cubic BaTiO3 (Pm-3m) was studied in r2SCAN+D3, where its elastic constant C33 equals 326 GPa, its elastic constant C44 equals 135 GPa and its elastic constant C66 equals 135 GPa. In the lab, it shows a C44 of 108 GPa (cubic, single crystal, paraelectric phase). Within vdW-DF2, CsH2PO4 (P21/m) is found to have an isotropic modulus of rigidity of 10.1 GPa, a tensile modulus (isotropic) of 26.5 GPa, a polycrystalline Poisson's ratio ν of 0.312, an elastic constant C11 of 70.6 GPa, an elastic constant C12 of 13.7 GPa and an elastic constant C13 of 10.8 GPa.